Computed values

formula	symmetry	case	functional	remark	result
Ag₂CuSbTe₄	I-42m	+2% uniaxial strain along [100]	PBEsol	-	volume per atom 30.4 Å³/atom
AgW₂	Fmmm	-	LDA	-	DOS near EF (about ±0.2 eV) 0.682 states/eV per atom; average Fermi velocity 5.343 10⁵ m/s
CaCoCuLa	Amm2	on the lattice of CaLaIrCu	MACE-MPA-0 (machine-learned potential)	without LO-TO splitting	maximum zone-center phonon frequency (no LO-TO splitting) 166 cm-1
Cu₃Mo₃Rh₂	Amm2	-	r2SCAN	-	calculated band gap 0.00 eV
Na₂PS₄Tl	I-42m	-	r2SCAN+SOC	-	heat of formation -0.86 eV/atom
ordered CdS₀.₅Se₀.₅	I4₁/amd	+1.5% biaxial strain in the (001) plane	TM	doubtful: the gap is so narrow that the bands may be crossed or inverted	calculated smallest valence-to-conduction band gap at the same k-point 0.790 eV
Ti2V3Pd	R-3m	on the lattice of Ti2V3Ni	HSE12	-	calculated band gap 0.00 eV
BiCoTe	Pmn2₁	-	PET-OMat-S (machine-learned potential)	-	heat of formation -0.10 eV/atom
Ag₂Se₃Si	Imm2	-	AM05	doubtful: it includes the strain energy of another functional's geometry	heat of formation -0.21 eV/atom
SnGe5Si2	R3m	-	HSE12	-	calculated band gap 0.80 eV
Ga₂In₅P₇	R3m	-	HSE06	-	calculated band gap 1.42 eV
Ba2Ga2TaNbO10	P-1	+2.4% biaxial strain in the (001) plane	PBEsol	without LO-TO splitting	maximum zone-center phonon frequency (no LO-TO splitting) 863 cm-1
RbSbSr	P4/nmm	-	HLE17	-	calculated band gap 1.86 eV
As₂MgO₆	C2/m	on the lattice of MgV2O6	r2SCAN	-	calculated band gap 2.39 eV
GaIn₅Rh₄Ru₂	I4mm	+2% uniaxial strain along [110]	HSE06	-	volume per atom 15.9 Å³/atom
wurtzite beryllium monosulfide	P6₃mc	-	SevenNet-l3i5+D3(BJ) (machine-learned potential)	-	volume per atom 14.1 Å³/atom
Cu₂InRh₃	P4/mmm	-	HSE12s	-	calculated band gap 0.00 eV
BiSSb₃Te₅	Pm	+2.4% uniaxial strain along [001], other dimensions held	rVV10	doubtful: differences from other cells or methods may come from unequal k-meshes, smearings or other settings; without LO-TO splitting	maximum zone-center phonon frequency (no LO-TO splitting) 164 cm-1
ordered GaTe₀.₇₅Se₀.₂₅	P3m1	at 1.5 GPa	r2SCAN+D3(BJ)	-	lattice parameter a 3.958 angstrom; c-axis length 16.25 angstrom; volumetric mass density 5.579 g/cm3; average distance from each atom to its closest neighbor 2.503 angstrom; minimum first-shell coordination distance d_min of Te 2.623 angstrom; distance from tellurium to the furthest atom in its first coordination sphere 2.627 angstrom
MgPd₅	Cmmm	+1.2% biaxial strain in the (001) plane	AM05	-	DOS near EF (about ±0.2 eV) 1.035 states/eV per atom; strain energy Es 2.226 meV atom⁻¹; mean in-plane stress (negative in compression) 1.691 GPa
Br₂CdFTl	P2₁/m	-1% biaxial strain in the (001) plane	rVV10	-	frequency of the lowest Γ-point optical mode (negative values denote imaginary frequencies) 34.16 cm-1
BCuO₂	C2/c	-	HSE06+D3	-	volume per atom 10.9 Å³/atom
CSiSn	Imm2	+1.2% biaxial strain in the (001) plane	CHGNet 0.3.0 (machine-learned potential)	-	volume per atom 17.4 Å³/atom
AgAuCu₂	P4/mmm	-	HSE06	-	volume per atom 14.8 Å³/atom